Q: What does DFT-PBE give for Sn3Ge3As8 (space group #146) (uniaxially strained by -2% along [0001]) (remark: without LO-TO splitting)?
A: The highest Γ-point phonon frequency is 244 cm⁻¹.